Task: estimate the PBEsol ΔSCF on HSE06 geometries result for a Si atom (bonded to 3 Si at 2.37 to 2.48 Å; 2.1 Å from the defect's centre; 8.6 Å into the Si from the interface) at a Si vacancy (charge +1; spin moment 1 μB; 7.6 Å into the Si from the interface) in a stack of SiO2 on Si(001), 1.5% biaxial tensile strain (remark: atoms' shifts narrowly missed their lab check; one small model of the interface; the frozen core made Si's shifts 12% too large in test molecules).
Answer: initial-state contribution to the Si 2p core-level shift relative to the mean line position inside the defect-free Si 0.81 eV and final-state contribution to the Si 2p core-level shift relative to the mean line inside defect-free Si -0.43 eV

Task: estimate the PBEsol ΔSCF on HSE06 geometries result for a Si atom (bonded to 4 Si at 2.35 to 2.37 Å; 2.4 Å from the defect's centre; 2.0 Å into the Si0.75Ge0.25 from the interface) at a Si vacancy (charge -1; spin moment 1 μB; 3.4 Å into the Si0.75Ge0.25 from the interface) in a stack of SiO2/Si0.75Ge0.25(001) strained to Si (remark: atoms' shifts narrowly missed their lab check; one small model of the interface; the alloy is an ordered stand-in; atoms move off their sites; a bond of the stack has broken; the defect has rebonded away from its first site; the frozen core made Si's shifts 12% too large in test molecules).
Answer: initial-state contribution to the Si 2p core-level shift relative to the mean line position inside defect-free Si0.75Ge0.25 -0.69 eV and final-state shift ΔE_fin(Si 2p) relative to the defect-free Si0.75Ge0.25 interior mean 0.10 eV

Q: What does PBEsol ΔSCF on HSE06 geometries give for a Si atom (bonded to 1 H at 1.47 Å, 1 O at 1.66 Å and 2 N at 1.70 to 1.71 Å; 2.1 Å from the defect's centre; 3.5 Å into the amorphous Si2N2O from the interface) at an N vacancy (charge 0; spin moment 1 μB; 2.7 Å into the amorphous Si2N2O from the interface) in a stack of Si2N2O/Si(001) interface (remark: atoms' shifts narrowly missed their lab check; one small model of the interface; atoms move off their sites; the frozen core made Si's shifts 12% too large in test molecules)?
A: The contribution of initial-state effects to the silicon 2p XPS shift compared with the same atom without the defect is 0.06 eV and the Si 2p ΔBE, final-state part (with defect minus without, same atom) is -0.03 eV.